Calculated properties

Q: What does ωB97M-V/SMD//B3LYP-D4 with no outer waters give for aqueous [Cu(C4H4O4)(H2O)]⁻ (distorted T-shaped, singlet, ligand bound by 2 carboxyl O; ligand, in any protonation state: succinate)?
A: The IAO partial charge of Cu is 0.73 e, the intrinsic atomic orbital charge on the succinate ligand is -1.82 e, the IAO-derived charge of the aquo ligand is 0.09 e and the most positive IAO partial charge among the hydrogen atoms is 0.439 e.

Task: estimate the HSE06 on r²SCAN+rVV10 geometries result for a free-standing (010) film of 4 cation layers cut from polar orthorhombic (Pca21) ZrO2 (polar axis c, bare) (remark: not checked against measurements; it may have no barrier to the lower form; only metastable).
Answer: surface energy σ (mean of both faces) 1.73 J/m^2, energy above the bulk monoclinic (P21/c) polymorph 784.4 meV per cation and absolute electrostatic potential energy difference between the vacuum regions on either side of the slab 0.00 eV

Task: estimate the HSE06 on r²SCAN geometries result for a Zn atom (bonded to 5 O; 3.46 Å from the defect) at an O vacancy with one H 4.1 Å away (charge -1; as H on metal; the missing O was bonded to 2 In and 2 Zn; the metals nearest to the vacant site are Zn at 1.6 Å, In at 1.8 Å, In at 2.5 Å, In at 3.1 Å and Zn at 3.3 Å) in amorphous oxide of In and Zn in the atomic ratio 1:1 (remark: such values missed their lab check; a learned potential made the glass; metals trap two of the electrons, and in HSE06 such forms are almost never as stable as charge +1).
Answer: C_Q(⁶⁷Zn) -16.0 MHz

Q: What does HISS + one-dimensional multiphonon theory with HSE06 coupling give for Bi at the Ga position (Bi_Ga) in GaAs (gallium arsenide) (net spin 0 μB at charge +2 and 1 μB at charge +1) (remark: other routes probably dominate; depends on where the coupling is taken; such values missed their lab check badly, and real capture can be far faster)?
A: The direct multiphonon-emission cross section for valence-band hole capture at 300 K, q = +1 is 2.8e-21 cm².

Q: What does PBEsol on HSE06 geometries give for a Nb–Sn defect pair (Nb_Hf–Sn_Hf) in monoclinic hafnia [P2₁/c] (charge 0, spin 1/2, about C1 symmetry, nucleus: Nb with 7 O at 1.98 to 2.27 Å, part of the defect and with the most spin) (remark: transition-metal guests' couplings missed their lab check; much of the isotropic part may be the PAW potential's error; the PAW potential put a test molecule's isotropic part far off; the orbital term is left out, and may be large)?
A: The ⁹³Nb isotropic hyperfine coupling constant is -126 MHz.

Task: estimate the r²SCAN on r²SCAN+rVV10 geometries result for 2H-WS₂:Sb (P63/mmc, 6.25% S-site substitution, [Sb] = 2.3×10²¹ cm⁻³) (bulk layered crystal, periodic array of neutral dopants, at the undoped r2SCAN+rVV10 lattice, no spin-orbit coupling) (remark: not checked against measurements; its carriers are neither clearly free nor bound).
Answer: undoped-host energy of the conduction valley 0.25 of the way from K toward H, measured from the CBM 0.168 eV

Task: estimate the DFT-r2SCAN result for sulfur-doped InSb (F-43m) with a dopant concentration of 9.0×10²⁰ atoms/cm³ (6.25% of the antimony replaced) (periodic array of neutral dopants, at the undoped r2SCAN+rVV10 lattice, no spin-orbit coupling) (remark: not checked against measurements; the Fermi level is uncertain; the doped cell's gap is inverted; the sampled k-points may miss some valleys).
Answer: Fermi level position with respect to the conduction band edge (EF − Ec) 1.162 eV

Task: estimate the r²SCAN with a full core hole result for an O atom (neighbours Ga at 1.81 Å (which has 4 O), Ga at 1.84 Å (4 O), Zn at 2.01 Å (4 O)) in amorphous InGaZnO4 of low density (5.24 g/cm³) (defect-free, quenched sample 8, 1 eV broadening, energy scale calibrated to ZnO's measured peak) (remark: not checked against measurements; a learned potential made the glass).
Answer: O K-edge absorption cross section at the 1st of 2 peaks 1.35 Mb and cross section at the 2nd of 2 maxima in the O K-edge NEXAFS 0.42 Mb

Task: estimate the r²SCAN+rVV10 result for the band of the bend of OH bonded to Hf and Zr (mixed with the Zr-O stretch of OH bonded to Hf and Zr; torsion of OH bonded to Si; the 2nd highest in wavenumber of 3 such; one mode per cell) at the reacting site after the step Zr-O-H* + HfCl4 → Zr-O-HfCl3* + HCl (earlier: ZrCl4 binds at O-H and loses Cl as HCl, then H2O replaces the grafted group's Cl with OH, releasing HCl (three times)) on hydroxylated α-cristobalite SiO₂(101) (single silanols, 4.9 OH/nm²) (1.6 nm² cell) (remark: not checked against measurements; the product may have lower forms; less sure, as it couples to atoms that were held).
Answer: IR band intensity per simulation cell (electric field along the surface normal) 2.9 km/mol

Q: What does rev-vdW-DF2 give for the surface reaction cod* → cyclo[CH₂CH₂CHCHCH₂CHCHCH]* + H* on the (100) facet of Ir (cod: 1,5-cyclooctadiene) (remark: this method missed its lab check)?
A: The Ea from the adsorbed reactant is 0.35 eV and the transition-state energy referenced to the vapour-phase reactant is -2.48 eV.

Task: estimate the rev-vdW-DF2 result for the C₂H₂* → 2 CH* step on the Al/Co-terminated CoAl(110) surface at a precoverage of 4.4 CO per nm² (0.91 nm² cell) (remark: this method missed its lab check on clean surfaces' barriers).
Answer: Ea from the adsorbed reactant 1.79 eV, reverse barrier referenced to the products adsorbed separately 1.08 eV and transition-state destabilisation relative to the clean surface, both energies referenced to the gas (positive = less stable) 0.25 eV

Q: What does LAK ΔSCF on r²SCAN geometries give for an O atom (neighbours Ga at 1.89 Å (which has 5 O), In at 2.11 Å (5 O), In at 2.14 Å (5 O), In at 2.36 Å (6 O)) in amorphous oxide of In and Ga in the atomic ratio 1:2 (defect-free, quenched sample 4) (remark: not checked against measurements; a learned potential made the glass)?
A: The O 1s core-level binding energy shift relative to the O average in the defect-free film is -0.14 eV.

Task: estimate the DFT-r2SCAN result for one excess Os atom in RhSi (rhodium silicide) [Pnma] (having taken the site of one Rh, which it pushed off).
Answer: Os Bader charge -1.09 e, atomic magnetic moment of osmium 0 Bohr magnetons, Ω_rel 20.5 Å3, d_min(Os-Si) 2.40 Å and d_min(Os-Rh) 2.62 Å

Q: What does r²SCAN-D4//ωB97X-D3(BJ) give for the protolytic elimination of HCl from Nb(CH₃O)Cl₄ + CH₃OH to form Nb(CH₃O)₂Cl₃ in the gas phase (remark: the same calculation in ωB97M-V missed its lab check on activation energies)?
A: The 298 K activation enthalpy for the singlet channel measured from the separated-reactant asymptote is -19.4 kJ mol⁻¹.

Task: estimate the r²SCAN ΔSCF on r²SCAN+rVV10 geometries result for a surface O atom (bonded to 3 Al; accepting an H bond from N; 2.4 Å below the adsorbate-free surface's top heavy atom) beside reacted NH3 (turned into NH4 (with H from the slab, with no bond to the surface)) on hydroxylated α-Al2O3(0001), with 5.1 terminal OH and 5.1 bridging OH per nm² (coverage 0.73 per nm²) (remark: other products may be lower).
Answer: O 1s binding energy (referenced to the vacuum level of the adsorbate-free surface, calibrated to one measured line) 536.06 eV, ΔBE(O 1s) vs. the substrate peak -0.46 eV, O 1s CLS in the initial-state approximation, relative to the substrate peak -0.70 eV and final-state relaxation term in BE(O 1s) − BE(substrate O 1s) 0.24 eV

Q: What does binary-encounter-Bethe (BEB) theory on Hartree-Fock orbitals with an ωB97M-V threshold give for gaseous HfCl(NH3) (name: amminechlorohafnium) (remark: not checked against measurements; its ionization threshold is unsure)?
A: The 8 eV total electron ionisation (EI) cross-section is 1.62 Å², the 10 eV total electron ionisation (EI) cross-section is 3.14 Å² and the 12 eV total electron ionisation (EI) cross-section is 4.36 Å².